Calculated properties

Formula & Space group & Method & Calculated E_gap [eV] \\
\hline
GaAuTiSc & P4mm & HSE12 & 0.00 \\